Relaxed structures from a DFT study of an O vacancy near the interface of amorphous La2O3 on amorphous SiO2

They can include metastable forms and reference structures, such as a clean host or a free molecule. Learned potentials proposed many of the starting structures, and made any amorphous part.

A reaction's end (FHLa36O123Si35), relaxed in r2SCAN:
196
Lattice="11 0 0 0 11 0 0 0 26.0342" pbc="T T T"
Si 1.356 3.913 0.054
La 4.917 10.464 0.058
O 5.718 8.11 0.251
O 0.979 8.234 0.318
La 1.341 0.885 0.464
O 7.414 10.845 0.577
O 9.978 0.443 0.804
La 8.733 3.006 0.764
O 2.734 3.373 0.803
O 0.125 3.302 0.913
La 10.329 6.489 0.872
O 3.03 10.474 1.084
La 2.818 7.056 1.374
O 6.064 3.294 1.522
O 8.796 4.999 2.164
O 5.39 10.574 2.428
O 9.528 8.313 2.538
La 7.254 9.002 2.466
O 0.914 6.139 2.552
O 8.594 2.056 2.839
La 6.472 5.35 2.756
O 1.288 0.911 2.923
O 4.114 5.749 2.909
La 10.051 0.046 3.277
La 2.742 3.842 3.296
La 6.333 1.579 3.395
O 2.753 8.312 3.383
La 3.158 10.627 3.474
O 6.415 7.492 4.005
O 3.993 2.14 4.065
La 9.63 3.926 4.196
La 0.197 7.578 4.198
O 7.938 10.252 4.368
O 6.94 4.078 4.521
O 0.993 3.696 4.812
O 0.31 9.839 4.911
O 10.128 1.666 5.032
La 4.035 7.143 4.952
O 3.592 4.909 5.582
O 9.964 5.81 5.618
La 1.287 1.51 5.697
O 6.344 1.464 5.707
O 1.802 7.344 6.043
La 7.496 8.488 6.059
O 2.984 10.705 6.051
La 5.366 3.503 6.213
La 8.454 0.99 6.439
La 1.432 5.117 6.733
O 5.338 8.155 6.813
La 1.302 9.402 7.071
O 1.541 2.762 7.642
O 8.716 3.061 7.625
O 7.406 10.272 7.592
La 4.907 10.467 7.708
O 10.609 0.203 7.819
La 8.793 5.582 7.815
O 8.933 7.914 7.852
O 6.248 4.92 8.069
O 5.066 1.968 8.294
O 10.903 5.176 8.575
O 2.952 9.395 8.598
O 2.895 5.395 8.815
La 4.802 6.857 9.031
La 10.611 2.668 9.108
La 9.282 9.824 9.207
La 3.2 2.94 9.303
La 7.014 2.938 9.332
O 5.4 9.107 9.749
O 8.868 1.347 10.094
O 8.506 4.563 10.183
La 1.178 6.032 10.402
O 0.236 8.709 10.544
O 1.149 3.672 10.645
O 2.527 1.152 10.701
La 2.686 9.736 10.822
O 3.209 7.242 11.114
O 6.099 6.539 11.168
O 4.152 3.682 11.511
O 8.525 9.823 11.506
O 6.478 2.237 11.639
La 6.356 8.838 11.727
La 8.002 5.341 12.179
La 8.541 1.122 12.282
O 4.637 10.358 12.427
La 1.975 2.582 12.462
Si 5.319 3.014 12.453
O 10.659 6.283 12.592
La 10.336 8.762 12.703
La 4.268 6.028 12.769
O 10.986 1.447 12.921
O 1.919 5.054 13.132
O 1.601 9.793 13.061
O 5.936 4.286 13.235
O 8.86 3.369 13.281
O 4.446 1.9 13.358
O 8.21 7.607 13.382
Si 4.491 0.281 13.732
Si 0.58 5.674 13.785
O 5.703 7.615 13.933
O 9.729 10.633 14.183
Si 10.747 0.836 14.413
Si 2.344 10.313 14.386
O 5.88 0.167 14.631
Si 7.157 7.715 14.62
Si 9.503 3.531 14.743
O 10.718 4.63 14.7
O 1.018 6.955 14.781
O 1.226 0.382 15.1
F 2.257 2.627 15.134
O 10.113 2.102 15.268
O 2.662 8.983 15.301
H 1.882 1.763 15.371
O 3.528 6.365 15.392
O 7.345 9.126 15.423
O 8.305 4.047 15.743
O 7.504 6.554 15.71
Si 2.286 7.45 15.664
Si 6.622 10.475 15.906
O 5.655 4.801 16.212
Si 7.268 5.12 16.39
O 7.716 0.481 16.57
Si 4.253 5.49 16.614
O 5.466 10.161 16.993
O 3.13 4.432 17.094
O 2.086 7.443 17.276
O 0.965 2.916 17.73
O 4.503 6.566 17.804
Si 8.254 1.154 17.939
O 9.865 1.359 18.012
O 7.596 5.155 17.991
O 7.529 2.579 18.2
Si 2.382 3.537 18.206
Si 3.288 7.49 18.381
Si 5.168 9.864 18.545
O 3.402 2.334 18.565
O 3.837 8.969 18.645
Si 10.731 2.54 18.72
O 9.738 3.811 18.925
Si 8.117 3.923 18.903
O 7.875 0.258 19.211
O 6.459 9.108 19.211
O 4.868 0.257 19.315
O 1.964 4.415 19.513
Si 3.769 1.334 19.78
O 2.752 6.894 19.755
Si 7.616 9.915 20.026
O 0.321 2.113 20.174
O 2.442 0.554 20.274
O 9.046 9.185 20.262
O 7.583 4.048 20.423
Si 2.507 5.521 20.553
O 4.381 2.249 20.972
Si 1.096 1.001 21.071
O 3.908 4.921 21.098
O 0.325 8.174 21.209
O 0.073 10.768 21.169
Si 10.267 9.388 21.334
O 6.938 10.308 21.434
O 1.506 5.92 21.772
Si 4.388 3.592 21.867
Si 7.437 3.811 22.007
O 2.876 8.088 22.209
Si 1.351 7.479 22.258
O 5.866 3.861 22.428
O 1.605 1.573 22.499
O 7.995 2.351 22.477
O 8.155 4.997 22.814
O 9.575 9.409 22.782
Si 6.325 10.136 22.887
O 4.775 9.699 22.988
O 3.446 3.385 23.168
Si 3.893 8.396 23.411
O 6.354 0.567 23.649
Si 2.43 2.214 23.749
O 7.175 9.048 23.727
O 4.926 7.222 23.799
O 0.85 7.791 23.758
Si 7.563 1.656 23.891
O 8.984 7.134 24.021
Si 8.753 8.711 23.954
Si 8.312 5.671 24.276
O 8.809 0.841 24.549
O 1.33 2.989 24.677
O 0.966 10.376 24.726
O 3.366 1.357 24.75
O 3.071 8.735 24.783
O 7.027 2.736 24.928
Si 1.363 8.867 24.931
O 6.864 5.946 24.995
O 9.232 4.9 25.303
Si 5.527 6.844 25.287
O 9.177 9.306 25.394
La 4.872 3.517 25.668
O 1.362 5.488 25.899
Si 8.846 10.842 25.877
O 4.53 5.796 25.997

A reaction's end (FHLa36O123Si35), relaxed in r2SCAN:
196
Lattice="11 0 0 0 11 0 0 0 26.0342" pbc="T T T"
O 4.623 5.79 0.043
Si 1.375 3.906 0.053
La 4.896 10.472 0.073
O 5.765 8.126 0.257
O 0.95 8.199 0.328
La 1.335 0.882 0.474
O 7.421 10.832 0.583
O 9.986 0.43 0.825
La 8.721 3.005 0.769
O 2.74 3.367 0.822
O 0.127 3.302 0.892
La 10.317 6.454 0.886
O 3.004 10.463 1.101
La 2.804 7.023 1.385
O 6.089 3.263 1.527
O 8.762 4.985 2.171
La 7.228 8.983 2.445
O 5.367 10.568 2.432
O 0.888 6.107 2.571
O 9.496 8.293 2.553
O 8.584 2.047 2.839
La 6.421 5.329 2.761
O 1.284 0.942 2.937
O 4.061 5.704 2.934
La 10.029 0.036 3.284
La 2.666 3.799 3.314
La 6.33 1.542 3.414
O 2.7 8.29 3.388
La 3.112 10.613 3.493
O 6.329 7.497 4.008
O 4.016 2.178 4.091
La 9.572 3.893 4.227
La 0.157 7.564 4.206
O 7.879 10.281 4.338
O 6.908 4.065 4.532
O 0.938 3.64 4.862
O 0.312 9.835 4.889
O 10.071 1.632 5.044
La 3.948 7.114 4.967
O 3.503 4.888 5.599
O 9.981 5.771 5.633
O 6.285 1.435 5.747
La 1.201 1.488 5.779
La 7.293 8.545 6.043
O 2.946 10.69 6.026
O 1.75 7.33 6.081
La 5.271 3.467 6.172
La 8.416 0.965 6.468
La 1.359 5.099 6.756
O 5.149 8.164 6.892
La 1.227 9.402 7.081
O 8.663 3.087 7.535
O 7.243 10.289 7.631
O 10.498 0.072 7.72
O 1.429 2.75 7.736
O 8.734 7.895 7.712
La 4.761 10.557 7.723
La 8.73 5.585 7.758
O 6.176 4.931 8.072
O 4.908 2.003 8.284
O 10.84 5.201 8.601
O 2.689 9.863 8.732
O 2.839 5.4 8.861
La 4.746 6.808 9.047
La 9.142 9.742 9.14
La 10.48 2.787 9.185
La 6.935 2.919 9.23
La 3.096 2.978 9.393
O 5.087 9.251 9.899
O 8.765 1.329 9.996
O 8.512 4.467 10.102
La 1.058 6.095 10.446
O 10.769 8.306 10.4
O 1.058 3.644 10.744
O 2.615 1.226 10.939
La 2.867 9.867 10.937
O 6.05 6.581 11.098
O 3.137 7.296 11.103
O 8.312 9.813 11.396
O 6.434 2.419 11.565
O 4.065 3.777 11.608
La 6.247 8.846 11.783
La 7.973 5.294 12.094
La 8.411 1.121 12.208
Si 5.325 3.179 12.456
La 1.906 2.588 12.589
La 10.052 8.643 12.575
O 10.572 6.192 12.68
La 4.175 6.092 12.759
O 4.806 10.522 12.803
O 1.264 9.335 12.907
O 10.965 1.332 12.972
O 8.84 3.331 13.226
O 5.965 4.463 13.191
O 1.903 5.068 13.176
O 8.061 7.495 13.327
O 4.648 2.104 13.52
H 2.641 0.111 13.674
Si 0.535 5.606 13.847
Si 4.98 0.572 13.987
O 5.608 7.646 13.976
O 9.326 10.668 13.972
Si 1.804 10.044 14.236
Si 10.486 0.692 14.395
O 6.5 0.458 14.618
Si 7.08 7.671 14.618
Si 9.46 3.443 14.703
O 10.777 4.419 14.682
O 0.929 6.803 14.935
O 2.556 8.888 15.125
O 0.702 10.862 15.129
F 4.047 0.426 15.269
O 9.947 1.986 15.271
O 3.52 6.339 15.362
O 7.416 9.078 15.364
O 8.295 4.052 15.674
O 7.445 6.544 15.728
Si 2.251 7.389 15.661
Si 6.983 10.524 15.89
O 5.662 4.726 16.152
Si 7.258 5.084 16.363
Si 4.26 5.42 16.537
O 8.151 0.265 16.726
O 3.145 4.308 16.908
O 5.735 10.345 16.91
O 2.159 7.452 17.28
O 1.03 2.922 17.751
O 4.521 6.432 17.773
O 7.612 5.099 17.958
Si 8.456 1.102 18.066
O 7.698 2.534 18.125
O 10.049 1.313 18.23
Si 2.447 3.57 18.162
Si 3.414 7.497 18.323
O 4.035 8.966 18.386
Si 5.315 9.937 18.403
O 3.473 2.417 18.628
Si 10.85 2.589 18.813
O 9.816 3.839 18.94
Si 8.191 3.894 18.872
O 6.586 9.17 19.097
O 4.903 0.264 19.241
O 2.053 4.616 19.343
O 7.935 0.36 19.391
Si 3.828 1.333 19.772
O 2.966 7.016 19.781
Si 7.656 9.931 20.05
O 2.492 0.553 20.254
O 0.491 2.259 20.273
O 9.092 9.214 20.284
O 7.636 3.996 20.388
Si 2.606 5.609 20.49
O 4.447 2.197 21.002
Si 1.179 1.032 21.092
O 3.922 4.871 21.068
O 0.401 8.264 21.206
O 0.083 10.856 21.156
Si 10.316 9.453 21.343
O 6.864 10.179 21.429
O 1.57 5.99 21.686
Si 4.436 3.568 21.858
Si 7.487 3.808 21.981
Si 1.401 7.523 22.243
O 2.924 8.133 22.247
O 5.916 3.874 22.39
O 1.715 1.514 22.539
O 8.049 2.36 22.483
O 8.196 5.01 22.781
O 9.624 9.446 22.793
Si 6.347 10.104 22.923
O 4.798 9.703 23.142
O 3.52 3.367 23.183
Si 3.912 8.382 23.483
O 6.414 0.56 23.622
O 0.879 7.779 23.749
O 7.223 9.023 23.738
Si 2.504 2.204 23.776
O 4.929 7.187 23.84
Si 7.599 1.662 23.889
O 9.052 7.134 24.001
Si 8.806 8.711 23.952
Si 8.359 5.677 24.248
O 8.837 0.857 24.577
O 1.385 2.984 24.675
O 0.995 10.353 24.743
O 3.428 1.36 24.801
O 7.033 2.737 24.918
O 3.073 8.681 24.853
O 6.92 5.972 24.978
Si 1.364 8.837 24.953
O 9.259 4.886 25.28
Si 5.58 6.842 25.316
O 9.207 9.308 25.398
La 4.891 3.506 25.692
O 1.388 5.482 25.903
Si 8.857 10.836 25.889

A reaction's end (FHLa36O123Si35), relaxed in r2SCAN:
196
Lattice="11 0 0 0 11 0 0 0 26.0342" pbc="T T T"
La 4.913 10.466 0.049
Si 1.356 3.916 0.058
O 5.721 8.115 0.257
O 0.965 8.231 0.323
La 1.338 0.882 0.454
O 7.409 10.847 0.574
O 9.972 0.448 0.8
La 8.727 3.006 0.757
O 2.731 3.371 0.81
O 0.12 3.306 0.911
La 10.324 6.486 0.872
O 3.028 10.475 1.081
La 2.813 7.063 1.374
O 6.055 3.295 1.524
O 8.787 4.999 2.161
O 5.388 10.58 2.428
O 9.523 8.317 2.542
La 7.248 9.007 2.468
O 0.907 6.141 2.557
La 6.463 5.354 2.749
O 8.588 2.058 2.837
O 1.282 0.91 2.92
O 4.107 5.756 2.917
La 10.046 0.051 3.273
La 2.74 3.849 3.294
La 6.326 1.586 3.393
O 2.744 8.316 3.386
La 3.157 10.63 3.467
O 6.409 7.496 4.009
O 3.983 2.143 4.07
La 9.626 3.929 4.189
La 0.191 7.584 4.197
O 7.936 10.252 4.376
O 6.932 4.08 4.519
O 0.989 3.701 4.807
O 0.302 9.847 4.914
O 10.125 1.672 5.033
La 4.028 7.147 4.955
O 3.588 4.914 5.59
O 9.958 5.807 5.623
La 1.29 1.517 5.684
O 6.338 1.463 5.71
O 1.792 7.349 6.046
O 2.984 10.707 6.045
La 7.492 8.485 6.063
La 5.366 3.505 6.214
La 8.45 0.986 6.436
La 1.42 5.121 6.727
O 5.337 8.152 6.824
La 1.296 9.412 7.067
O 1.54 2.763 7.637
O 8.707 3.049 7.642
O 7.403 10.272 7.602
La 4.902 10.473 7.703
O 10.599 0.206 7.833
La 8.784 5.573 7.821
O 8.918 7.905 7.865
O 6.239 4.913 8.08
O 5.066 1.964 8.3
O 10.897 5.166 8.577
O 2.943 9.415 8.594
O 2.891 5.405 8.814
La 4.806 6.853 9.032
La 10.611 2.654 9.107
La 9.281 9.819 9.215
La 3.204 2.961 9.29
La 7.011 2.926 9.351
O 5.369 9.114 9.766
O 8.87 1.349 10.116
O 8.495 4.566 10.188
La 1.166 6.046 10.392
O 0.235 8.685 10.549
O 1.159 3.672 10.65
O 2.522 1.164 10.691
La 2.717 9.734 10.819
O 3.198 7.24 11.123
O 6.097 6.547 11.167
O 4.159 3.678 11.507
O 8.536 9.82 11.516
O 6.469 2.22 11.67
La 6.362 8.847 11.728
La 8.002 5.343 12.185
La 8.546 1.118 12.308
La 1.973 2.558 12.435
O 4.658 10.397 12.417
Si 5.314 3.019 12.466
O 10.701 6.271 12.593
La 10.356 8.761 12.712
La 4.27 6.035 12.771
O 10.993 1.465 12.927
O 1.625 9.824 13.043
O 5.934 4.294 13.238
O 1.946 5.003 13.19
O 8.87 3.378 13.283
O 4.417 1.93 13.397
O 8.229 7.596 13.385
Si 4.502 0.296 13.737
Si 0.604 5.662 13.799
O 5.717 7.625 13.918
O 9.752 10.646 14.18
Si 10.773 0.85 14.421
Si 2.359 10.331 14.381
O 5.908 0.196 14.614
Si 7.168 7.72 14.615
Si 9.508 3.538 14.748
O 10.73 4.63 14.716
O 1.041 6.953 14.778
O 1.244 0.389 15.095
O 10.117 2.108 15.272
O 2.669 8.989 15.284
O 3.552 6.378 15.399
O 7.357 9.141 15.399
O 8.308 4.061 15.738
O 7.495 6.567 15.717
Si 2.303 7.46 15.666
Si 6.627 10.482 15.894
O 5.664 4.797 16.215
Si 7.274 5.129 16.396
O 7.71 0.47 16.596
Si 4.245 5.456 16.606
H 1.413 0.261 16.798
O 5.445 10.155 16.946
O 3.123 4.345 16.982
O 2.092 7.441 17.273
F 1.655 0.012 17.675
O 0.958 2.925 17.682
O 4.454 6.474 17.85
Si 8.253 1.162 17.954
O 9.864 1.353 17.998
O 7.618 5.165 17.991
O 7.534 2.594 18.189
Si 2.374 3.534 18.17
Si 3.282 7.475 18.392
Si 5.174 9.868 18.507
O 3.39 2.36 18.603
O 3.882 8.932 18.633
Si 10.75 2.524 18.696
O 9.754 3.794 18.926
Si 8.136 3.927 18.901
O 6.495 9.137 19.145
O 4.872 0.261 19.273
O 7.884 0.304 19.257
O 1.951 4.481 19.425
Si 3.78 1.326 19.781
O 2.733 6.929 19.782
Si 7.619 9.927 20.015
O 0.377 2.106 20.137
O 2.492 0.536 20.344
O 9.049 9.2 20.256
O 7.599 4.058 20.419
Si 2.485 5.528 20.53
O 4.427 2.236 20.967
Si 1.116 0.996 21.067
O 3.871 4.892 21.068
O 0.324 8.18 21.213
O 0.075 10.778 21.171
Si 10.27 9.399 21.328
O 6.899 10.261 21.419
Si 4.391 3.585 21.849
O 1.486 5.912 21.76
Si 7.434 3.823 22
O 2.873 8.07 22.226
Si 1.343 7.47 22.256
O 5.862 3.896 22.411
O 1.58 1.591 22.505
O 7.981 2.36 22.473
O 8.156 5.004 22.815
O 9.569 9.415 22.774
Si 6.315 10.121 22.885
O 4.765 9.69 23.022
O 3.457 3.374 23.159
Si 3.885 8.379 23.427
O 6.355 0.559 23.633
Si 2.426 2.219 23.743
O 7.174 9.041 23.728
O 4.923 7.208 23.813
O 0.841 7.779 23.759
Si 7.553 1.656 23.883
Si 8.754 8.713 23.949
O 8.992 7.136 24.025
Si 8.317 5.675 24.276
O 8.803 0.85 24.547
O 1.337 3.002 24.678
O 0.965 10.366 24.725
O 3.355 1.357 24.75
O 3.061 8.713 24.8
O 7.009 2.73 24.925
Si 1.353 8.855 24.932
O 6.873 5.951 25.005
O 9.235 4.897 25.3
Si 5.534 6.843 25.3
O 9.177 9.313 25.388
La 4.863 3.517 25.665
O 1.367 5.492 25.909
Si 8.841 10.846 25.872
O 4.545 5.795 26.021

A reaction's end (FHLa36O123Si35), relaxed in r2SCAN:
196
Lattice="11 0 0 0 11 0 0 0 26.0342" pbc="T T T"
O 4.571 5.768 0.013
Si 1.368 3.909 0.061
La 4.904 10.447 0.077
O 5.736 8.09 0.279
O 0.919 8.204 0.368
La 1.343 0.883 0.478
O 7.414 10.843 0.578
O 9.974 0.46 0.802
La 8.717 2.994 0.768
O 2.732 3.362 0.827
O 0.117 3.323 0.906
La 10.323 6.425 0.903
O 3.014 10.452 1.09
La 2.811 7.029 1.376
O 6.103 3.26 1.521
O 8.776 4.971 2.183
O 5.384 10.552 2.439
La 7.255 8.98 2.466
O 0.912 6.077 2.587
O 9.521 8.28 2.574
O 8.589 2.032 2.841
La 6.446 5.322 2.763
O 1.291 0.937 2.921
O 4.093 5.723 2.917
La 10.053 0.032 3.27
La 2.685 3.826 3.313
La 6.337 1.547 3.403
O 2.712 8.283 3.38
La 3.127 10.602 3.483
O 6.389 7.492 4.019
O 4.048 2.216 4.1
La 9.597 3.887 4.24
La 0.199 7.55 4.209
O 7.926 10.251 4.376
O 6.927 4.038 4.515
O 0.98 3.63 4.886
O 0.366 9.846 4.884
O 10.102 1.622 5.014
La 4.018 7.153 4.95
O 3.575 4.926 5.579
O 10.017 5.796 5.602
O 6.314 1.425 5.744
La 1.22 1.47 5.784
O 3.061 10.601 5.944
O 1.833 7.329 6.098
La 7.408 8.523 6.071
La 5.292 3.461 6.155
La 8.439 0.986 6.447
La 1.481 5.08 6.77
O 5.248 8.154 6.885
La 1.328 9.416 7.015
O 8.779 3.15 7.453
O 7.372 10.264 7.64
O 10.652 0.264 7.661
O 1.552 2.741 7.714
La 8.856 5.632 7.745
O 9 7.962 7.712
La 4.839 10.528 7.721
O 6.295 4.985 7.996
O 5.014 2.016 8.292
O 10.959 5.201 8.597
O 2.696 10.158 8.652
O 2.929 5.272 8.876
La 4.811 6.713 9.016
La 10.562 2.748 9.085
La 9.389 9.835 9.086
La 7.026 3.01 9.162
La 3.152 2.793 9.447
O 5.025 9.124 9.818
O 8.814 1.321 9.868
O 8.627 4.548 10.06
La 1.186 5.891 10.49
O 0.291 8.715 10.509
O 1.119 3.515 10.746
La 2.568 9.695 10.815
O 6.098 6.53 11.046
O 2.725 1.106 11.088
O 3.1 7.234 11.093
O 8.58 9.685 11.264
O 6.607 2.877 11.499
O 4.066 3.866 11.59
La 6.415 8.85 11.558
La 8.441 1.168 12.1
La 7.967 5.274 12.068
O 6.297 0.165 12.264
Si 5.362 3.334 12.419
La 10.213 8.743 12.628
La 2.023 2.512 12.682
O 10.627 6.256 12.661
La 4.179 6.18 12.805
O 1.438 9.706 13.136
O 0.073 1.412 13.202
O 8.844 3.34 13.221
O 1.901 5.053 13.209
O 4.751 2.076 13.323
O 5.882 4.581 13.303
O 8.125 7.579 13.331
Si 5.362 0.563 13.495
H 4.321 10.524 13.534
O 5.619 7.855 13.788
Si 0.532 5.622 13.855
O 9.259 10.76 13.898
Si 10.377 0.746 14.506
Si 7.054 7.793 14.54
Si 1.726 10.192 14.622
F 2.691 0.488 14.669
Si 9.403 3.494 14.717
O 10.722 4.479 14.702
O 6.261 0.592 14.849
O 0.935 6.846 14.928
O 9.789 2.037 15.36
O 3.515 6.431 15.439
O 2.453 8.969 15.414
O 7.32 9.179 15.351
O 0.418 10.8 15.374
O 8.221 4.174 15.618
O 7.254 6.635 15.672
Si 2.196 7.41 15.772
Si 6.771 10.548 15.974
O 5.591 4.75 16.219
Si 7.18 5.174 16.338
Si 4.2 5.45 16.609
O 7.918 0.248 16.875
O 3.05 4.355 16.941
O 5.467 10.249 16.897
O 2.068 7.37 17.388
O 0.97 2.894 17.772
O 7.594 5.178 17.926
O 4.451 6.423 17.88
Si 8.322 1.144 18.145
O 9.927 1.328 18.248
O 7.604 2.597 18.151
Si 2.369 3.579 18.188
Si 3.323 7.462 18.432
Si 5.196 9.914 18.443
O 3.926 8.936 18.545
O 3.428 2.447 18.638
Si 10.765 2.589 18.819
O 9.764 3.868 18.917
Si 8.138 3.965 18.855
O 6.55 9.227 19.052
O 4.831 0.272 19.25
O 1.952 4.592 19.393
O 7.844 0.445 19.519
Si 3.767 1.353 19.779
O 2.856 6.985 19.877
Si 7.594 9.958 20.06
O 2.42 0.586 20.244
O 0.388 2.256 20.288
O 9.044 9.253 20.261
O 7.602 4.076 20.38
Si 2.501 5.569 20.558
O 4.402 2.191 21.016
Si 1.113 1.045 21.102
O 3.838 4.848 21.101
O 0.332 8.249 21.235
O 0.045 10.847 21.184
Si 10.256 9.452 21.344
O 6.774 10.069 21.439
O 1.479 5.962 21.762
Si 4.4 3.559 21.876
Si 7.458 3.834 21.967
Si 1.328 7.513 22.284
O 2.856 8.119 22.287
O 5.885 3.889 22.374
O 1.674 1.534 22.54
O 8.019 2.378 22.453
O 8.168 5.018 22.789
O 9.536 9.443 22.781
Si 6.288 10.095 22.943
O 3.51 3.351 23.215
O 4.737 9.708 23.19
Si 3.861 8.369 23.508
O 6.381 0.579 23.576
Si 2.475 2.194 23.787
O 4.908 7.191 23.839
O 0.806 7.783 23.786
O 7.167 9.052 23.806
Si 7.575 1.669 23.858
O 8.989 7.143 24.018
Si 8.754 8.72 23.97
Si 8.325 5.673 24.261
O 8.807 0.852 24.545
O 1.363 2.98 24.688
O 3.394 1.34 24.805
O 0.977 10.349 24.759
O 7.021 2.737 24.9
O 3.029 8.638 24.886
O 6.88 5.94 24.989
Si 1.323 8.83 24.985
O 9.238 4.89 25.287
Si 5.546 6.823 25.316
O 9.2 9.319 25.401
La 4.884 3.493 25.691
O 1.386 5.484 25.902
Si 8.845 10.852 25.874

A reaction's end (FHLa36O123Si35), relaxed in HSE06:
196
Lattice="11 0 0 0 11 0 0 0 26.0342" pbc="T T T"
La 4.954 10.511 0.025
Si 1.378 3.892 0.072
O 5.654 8.155 0.233
O 1.027 8.239 0.261
La 1.345 0.867 0.465
O 7.432 10.79 0.557
O 9.985 0.414 0.844
La 8.771 3.034 0.814
O 2.751 3.361 0.835
O 0.149 3.229 0.889
La 10.375 6.533 0.889
O 3.071 10.498 1.055
La 2.869 7.177 1.387
O 6.085 3.41 1.549
O 8.891 4.952 2.256
O 5.438 10.744 2.393
O 9.427 8.216 2.486
La 7.228 9.089 2.542
O 0.994 6.304 2.572
La 6.539 5.456 2.766
O 1.263 0.8 2.94
O 8.569 2.048 2.892
O 4.171 5.806 2.905
La 10.074 0.032 3.309
La 2.752 4.022 3.292
O 3.049 8.421 3.33
La 6.301 1.742 3.382
La 3.259 10.678 3.417
O 3.85 2.229 4.143
O 6.411 7.54 4.052
La 9.543 3.873 4.299
La 10.956 7.451 4.27
O 7.952 10.2 4.445
O 6.868 4.146 4.491
O 0.958 3.848 4.776
O 0.074 9.645 4.928
La 4.032 7.186 4.961
O 10.23 1.642 5.053
La 1.456 1.653 5.533
O 6.442 1.594 5.65
O 3.588 4.955 5.588
O 9.745 5.837 5.644
O 1.724 7.349 6
O 2.929 10.717 5.96
La 7.461 8.451 6.127
La 5.36 3.547 6.23
La 8.476 0.913 6.399
La 1.479 5.146 6.775
O 5.293 8.145 6.86
La 1.264 9.47 6.968
O 1.59 2.739 7.574
O 8.744 2.999 7.62
O 7.364 10.275 7.599
La 4.863 10.404 7.769
O 10.549 0.146 7.883
La 8.779 5.551 7.89
O 8.804 7.861 7.965
O 6.251 4.881 8.066
O 5.067 1.943 8.275
O 10.918 5.144 8.573
O 2.859 9.512 8.582
O 2.909 5.334 8.809
La 10.641 2.55 9.01
La 4.806 6.779 9.072
La 9.262 9.785 9.245
La 3.199 2.858 9.29
La 7.04 2.866 9.306
O 5.297 9.064 9.772
O 8.892 1.346 10.106
O 8.424 4.557 10.19
La 1.176 5.916 10.425
O 1.141 3.587 10.601
O 0.173 8.743 10.58
O 2.529 1.102 10.7
La 2.633 9.689 10.809
O 3.169 7.165 11.094
O 6.054 6.524 11.177
O 4.129 3.642 11.482
O 8.46 9.822 11.52
O 6.466 2.209 11.611
La 6.32 8.819 11.731
La 7.951 5.31 12.179
La 8.551 1.125 12.273
La 1.967 2.535 12.431
Si 5.297 2.976 12.417
O 4.615 10.303 12.451
O 10.654 6.272 12.586
La 10.298 8.747 12.703
La 4.248 5.995 12.764
O 10.976 1.464 12.933
O 1.892 5.019 13.094
O 1.561 9.777 13.054
O 5.899 4.252 13.199
O 4.427 1.861 13.319
O 8.826 3.362 13.292
O 8.188 7.57 13.378
Si 4.458 0.252 13.731
Si 0.569 5.651 13.772
O 5.693 7.577 13.921
O 9.713 10.64 14.153
Si 10.73 0.835 14.411
Si 2.307 10.292 14.373
Si 7.14 7.701 14.615
O 5.814 0.163 14.67
Si 9.487 3.525 14.742
O 10.709 4.61 14.684
O 1.023 6.912 14.778
O 1.2 0.362 15.097
F 2.278 2.584 15.118
O 10.088 2.094 15.268
O 2.638 8.959 15.278
H 1.887 1.738 15.36
O 3.524 6.342 15.389
O 7.322 9.135 15.379
O 8.306 4.068 15.746
O 7.487 6.571 15.737
Si 2.281 7.428 15.657
Si 6.612 10.474 15.908
O 5.663 4.8 16.222
Si 7.272 5.129 16.409
O 7.709 0.499 16.541
Si 4.257 5.48 16.615
O 5.51 10.13 17.034
O 3.144 4.418 17.102
O 2.092 7.44 17.267
O 0.984 2.895 17.739
O 4.505 6.565 17.791
Si 8.259 1.153 17.917
O 9.869 1.354 18.012
O 7.607 5.147 18.007
O 7.548 2.575 18.221
Si 2.399 3.52 18.211
Si 3.293 7.485 18.37
O 3.421 2.321 18.563
O 3.845 8.957 18.649
Si 5.181 9.845 18.578
Si 10.743 2.528 18.722
O 9.761 3.807 18.913
Si 8.143 3.919 18.916
O 7.869 0.218 19.151
O 4.872 0.241 19.333
O 6.452 9.085 19.275
O 1.982 4.396 19.518
O 2.759 6.874 19.735
Si 3.786 1.331 19.785
Si 7.641 9.909 20.02
O 0.321 2.104 20.178
O 9.079 9.192 20.23
O 2.455 0.569 20.285
O 7.649 4.048 20.448
Si 2.523 5.512 20.546
O 4.406 2.256 20.962
Si 1.11 1.009 21.082
O 3.92 4.918 21.094
O 0.358 8.18 21.163
O 0.098 10.769 21.177
Si 10.295 9.386 21.306
O 7.021 10.357 21.436
O 1.529 5.932 21.76
Si 4.414 3.594 21.86
Si 7.467 3.825 22.03
Si 1.386 7.498 22.214
O 2.907 8.109 22.155
O 5.891 3.875 22.408
O 1.626 1.586 22.505
O 8.014 2.376 22.533
O 9.598 9.383 22.747
O 8.163 5.008 22.86
O 4.824 9.715 22.911
Si 6.375 10.152 22.867
O 3.485 3.38 23.166
Si 3.921 8.435 23.353
O 6.392 0.561 23.665
O 0.889 7.827 23.709
O 7.207 9.052 23.704
Si 2.465 2.219 23.752
O 4.934 7.257 23.767
Si 7.575 1.671 23.937
Si 8.783 8.716 23.936
O 9.006 7.14 24.035
Si 8.302 5.702 24.313
O 8.834 0.881 24.596
O 1.378 3.002 24.68
O 3.096 8.807 24.709
O 0.976 10.402 24.721
O 3.397 1.367 24.754
Si 1.396 8.896 24.884
O 7.009 2.721 24.989
O 6.849 6.004 25.004
Si 5.5 6.89 25.267
O 9.187 4.944 25.379
O 9.229 9.329 25.354
La 4.874 3.575 25.708
Si 8.87 10.835 25.886
O 1.356 5.466 25.965
O 4.496 5.84 25.956
